Compound, Symmetry, System, Theory, "ML-potential ΔE_ads(CO) on the ML-relaxed, not DFT-relaxed, structure [eV]"
zirconium tantalum beryllium carbide ZrTa₂Be₂C₄, "R3̄m, #166", "(101̄7) slab, slab: large", "learned potential, on a structure that it relaxed and DFT didn't", -0.66
Li-Rh-Al compound LiRhAl₂, "Fm3̄m, #225", (110) slab, "learned potential, on a structure that it relaxed and DFT didn't", -1.16
NbGe2, P6222, (0001) surface, "learned potential, on a structure that it relaxed and DFT didn't", -1.34
Ti-Ta-Al compound TiTaAl₂, "P4/mmm, #123", (100) slab, "learned potential, on a structure that it relaxed and DFT didn't", -1.64
VRu3, P-3m1, (0001) surface, "learned potential, on a structure that it relaxed and DFT didn't", -1.29
Pd-Ga-Al compound Pd₄GaAl₄, "R3̄m, #166", "(0001) slab, slab: large", "learned potential, on a structure that it relaxed and DFT didn't", -0.22
Ti-Mo-Ga compound Ti₃MoGa₄, "I4/mmm, #139", (110) slab, "learned potential, on a structure that it relaxed and DFT didn't", -1.56
Nb-Pt compound NbPt₂, "Immm, #71", (101) slab, "learned potential, on a structure that it relaxed and DFT didn't", -1.32
Rh-Au-Sn compound RhAuSn₂, "P3̄m1, #164", (101̄0) slab, "learned potential, on a structure that it relaxed and DFT didn't", -0.91
ScHf2IrGeSi, Cmcm, "(010) surface, slab: large", "learned potential, on a structure that it relaxed and DFT didn't", -0.63
delta3-MoN, -, (112̄0) slab, "learned potential, on a structure that it relaxed and DFT didn't", -1.34
nickel iridium antimonide NiIrSb₂, "P3̄m1, #164", (101̄0) slab, "learned potential, on a structure that it relaxed and DFT didn't", -1.28